{"formula": "GeI2", "sg": "P63mc", "case": "sheet, 4 layers", "xc": "r²SCAN+rVV10", "electron affinity [eV]": 3.69}
{"formula": "InAlAsSb", "sg": "Pmn21", "case": "(110) surface, 7.5 Å film", "xc": "N12-SX", "electron affinity [eV]": 3.37}
{"formula": "(010)-oriented Mg2Cd2S3Se surface", "sg": "Cm", "case": "8.2 Å thick layer", "xc": "DFT (r2SCAN)", "electron affinity [eV]": 3.58}
{"formula": "(100)-oriented RbSrSb surface", "sg": "P4/nmm", "case": "8.4 Å thick layer", "xc": "TM", "electron affinity [eV]": 2.58}
{"formula": "Hf4S7Se", "case": "sheet", "xc": "DFT (r2SCAN)", "electron affinity [eV]": 5.11}
{"formula": "CsCaI3", "sg": "R-3c", "case": "(10-10) surface, 10.0 Å film", "xc": "DFT (PBEsol)", "electron affinity [eV]": 2.23}
{"formula": "NaO", "sg": "Cmce", "case": "(110) surface, 10.7 Å film", "xc": "PBEsol+D3", "electron affinity [eV]": 0.70}
{"formula": "(100)-oriented orthorhombic MgSnN2 surface", "case": "8.9 Å thick layer", "xc": "DFT (LDA)", "electron affinity [eV]": 4.43}
{"formula": "PtTeSe4", "case": "neutral platinum-on-selenium antisite (Pt_Se) (next to 2 Pt and 1 Te) in a sheet, 36-atom simulation cell", "xc": "DFT (r2SCAN)", "remark": "doubtful", "electron affinity [eV]": 4.66}
{"formula": "Ag2PdF4", "case": "(010) film, about 9 Å thick (on the ordered crystal's own axes), with H for the outermost F", "xc": "HSEsol", "electron affinity [eV]": 4.37}
{"formula": "Be3N2", "case": "(10-10) thin film, slab thickness of about 7 Å", "xc": "HISS", "electron affinity [eV]": 1.81}
{"formula": "(11-20)-oriented MgZn3Se3Te surface", "sg": "R3m", "case": "6.2 Å thick layer", "xc": "HISS+SOC", "electron affinity [eV]": 3.15}
{"formula": "(11-20)-oriented LuAgTe2 surface", "sg": "P-3m1", "case": "10.6 Å thick layer", "xc": "hybrid DFT (HSE06)", "electron affinity [eV]": 3.88}
{"formula": "(11-20)-oriented MgCN2 surface", "sg": "R-3m", "case": "9.8 Å thick layer", "xc": "SCAN", "electron affinity [eV]": 1.59}
{"formula": "(100)-oriented Ba2InO3F surface", "sg": "P4/nmm", "case": "10.4 Å thick layer", "xc": "hybrid DFT (HSE06)", "electron affinity [eV]": 1.96}
{"formula": "(010)-oriented MgCu2SiSe3Te surface", "sg": "Cm", "case": "16.3 Å thick layer", "xc": "HISS", "electron affinity [eV]": 3.63}
{"formula": "Bi2In2Sb2Te9", "case": "2D slab", "xc": "DFT (PBEsol)", "electron affinity [eV]": 4.75}
{"formula": "ZrTeS4", "sg": "P2/m", "case": "2D slab, 1-layer slab", "xc": "HISS+SOC", "electron affinity [eV]": 4.65}
{"formula": "N2S3Cl2", "sg": "P21", "case": "2D slab, 2 layers thick", "xc": "HSE03", "remark": "doubtful", "electron affinity [eV]": 4.20}
{"formula": "(11-20)-oriented ZnHfN2 surface", "sg": "P3m1", "case": "9.7 Å thick layer", "xc": "hybrid DFT (HSE06)", "electron affinity [eV]": 1.75}
{"formula": "InAlS3", "case": "selenium-for-sulfur substitution (Se_S) (site 1 of 3) in a sheet, 1 out of 24", "xc": "HISS", "electron affinity [eV]": 4.29}
{"formula": "CuV2O6", "sg": "P-1", "case": "(110) surface, 9.6 Å film", "xc": "hybrid DFT (HSE06)", "electron affinity [eV]": 6.13}
{"formula": "In3Ga3STe5", "case": "2D slab", "xc": "DFT (PBEsol)", "remark": "doubtful", "electron affinity [eV]": 3.99}
{"formula": "rutile SnO2", "sg": "P42/mnm", "case": "(101) surface, 8.0 Å film", "expt.": "SnO2 (P42/mnm): electron affinity 4.5 eV", "xc": "hybrid DFT (HSE06)", "electron affinity [eV]": 5.95}
{"formula": "(11-20)-oriented HgGa4P4Se surface", "sg": "R3m", "case": "3.9 Å thick layer", "xc": "hybrid DFT (HSE06)", "electron affinity [eV]": 3.70}
{"formula": "(010)-oriented Ga3Al2P4Sb surface", "sg": "Cm", "case": "7.9 Å thick layer", "xc": "DFT (r2SCAN)", "remark": "doubtful: the cell isn't fully relaxed", "electron affinity [eV]": 4.11}
{"formula": "La2GeI2", "sg": "R-3m", "case": "sheet, 3 layers", "xc": "rev-vdW-DF2", "electron affinity [eV]": 4.63}
{"formula": "(010)-oriented LaAuS2 surface", "sg": "C2/m", "case": "11.5 Å thick layer", "xc": "hybrid DFT (HSE06)", "electron affinity [eV]": 3.14}
{"formula": "HfSe2", "case": "Te substituting for Se in a sheet, 1 in 32", "xc": "DFT (r2SCAN)", "electron affinity [eV]": 4.91}
{"formula": "(110)-oriented Rb2NaNiF6 surface", "sg": "Fm-3m", "case": "5.9 Å thick layer", "xc": "r²SCAN+rVV10", "electron affinity [eV]": 5.13}
{"formula": "Ge3AsP2", "sg": "C2/m", "case": "2D slab, 2 layers thick", "xc": "r²SCAN+D3(BJ)", "electron affinity [eV]": 3.98}
{"formula": "(001)-oriented HgPb2Br4 surface", "sg": "C2/m", "case": "21.7 Å thick layer", "xc": "SOGGA", "electron affinity [eV]": 4.51}